1. the gas-phase dissociation CHF2CF2CHF2 → CHF2CFCHF2 + F, parent molecule: 1,1,2,2,3,3-hexafluoropropane: B2GP-PLYP-D3(BJ)//ωB97X-D3(BJ) (remark: not checked against measurements) bond dissociation energy (BDE) at 0 K 4.92 eV